First-principles data

(32-52) twin in WC-type TaN by r2SCAN meta-GGA -> radius of the largest interstitial hole, to the nearest nucleus 2.04 Å
the Σ9 (771)/(-5-57)[1-10] asymmetric tilt grain boundary in fcc Cu by r2SCAN meta-GGA (remark: a lower structure may exist; may depend on the cell's size) -> radius of the largest interstitial hole, to the nearest nucleus 2.01 Å
Os-rich (1 0 0) antiphase boundary with displacement vector 1/2[1 -1 1] in CsCl-type OsAl by r2SCAN meta-GGA -> radius of the largest interstitial hole, to the nearest nucleus 1.74 Å
the Σ13 (320)[001] symmetric tilt grain boundary in bcc Mo by r2SCAN meta-GGA -> radius of the largest interstitial hole, to the nearest nucleus 2.05 Å
Σ85 (760)[001] symmetric tilt grain boundary in fcc Rh by r2SCAN meta-GGA (remark: a lower structure may exist; may depend on the cell's size) -> radius of the largest interstitial hole, to the nearest nucleus 2.09 Å
(42-61) twin boundary in hcp Ru by r2SCAN meta-GGA -> radius of the largest interstitial hole, to the nearest nucleus 2.07 Å
[1-100]-tilt (11-24) symmetric grain boundary in hexagonal close-packed titanium by r2SCAN meta-GGA (remark: r2SCAN puts another bulk phase lower; may depend on the cell's size; the boundary is a wide layer) -> radius of the largest interstitial hole, to the nearest nucleus 2.05 Å
(31-43) TB in WC (WC type) by r2SCAN meta-GGA -> radius of the largest interstitial hole, to the nearest nucleus 2.01 Å